We ran PET-OMAD-S (machine-learned potential) on MgZn3O4 [P3m1] (biaxially strained by +2.4% in the (0001) plane) and found that its volume per atom is 12.1 Å³/atom.
When In2Ge2O7 [Fd-3m] is calculated with r2SCAN, the length of lattice vector a is 9.738 angstrom, the density ρ is 7.004 g cm⁻³ and the average nearest-neighbour interatomic distance is 1.945 angstrom.
We ran LDA on a sheet of WMoTe4 (+2% biaxial strain in its plane) and found that its theoretical minimum vertical band gap is 1.002 eV.
When Ga6P5As [C222] is calculated with PET-OMAD-S (machine-learned potential), the minimum optical phonon frequency ω_min at the Γ point (imaginary modes negative) is 80.30 1/cm.
We ran PBE on a nanosheet of SnBi2Te4 and found that its electron affinity is 4.40 eV.
When Cu3In5 [Pm] (biaxially strained by -1.5% in the (001) plane) is calculated with PBEsol, the volume per atom is 19.5 Å³/atom.
When Zr2CTl [P63/mmc] (on the lattice of Zr2CSn) is calculated with PBEsol, the compression modulus is 147 GPa.
When Cu6Ir3Pt [P-6m2] (at 2 gigapascals) is calculated with PBEsol, the density of states N(E) averaged over approximately E_F ± 0.2 eV is 0.935 states/eV per atom.
We ran PBE on TiNbO4 [P21/c] and found that its volume per atom is 10.4 Å³/atom.
When pyrite-type MgTe2 [Pa-3] (+0.75% biaxial strain in the (111) plane) is calculated with PET-OMat-S+D3(BJ) (machine-learned potential), the minimum optical phonon frequency ω_min at the Γ point (imaginary modes negative) is 57.80 1/cm.
We ran r²SCAN+D3(BJ) on W3MoSe3Te5 [Pm] and found that its density of states N(E) averaged over approximately E_F ± 0.4 eV is 0.222 states/eV per atom.
We ran LDA on Ba2BiSbS6 [Fm-3m] and found that its density of states N(E) averaged over approximately E_F ± 0.2 eV is 0.330 states/eV per atom.